[r2SCAN+rVV10] amorphous GeO2, reaction Ge-O + NH3 → Ge-NH2 + H-O of one molecule with one Ge-O bond, at one 1.75 Å bond picked for a low transition state, with the attacked Ge bonded to 4 O, and the leaving O to 2 Ge at an angle of 160° to the bond (remark: this method missed its lab check on reaction energies; a learned potential made the glass; the product is barely a minimum): energy of the product minus that of the free molecule plus the empty glass = -0.27 eV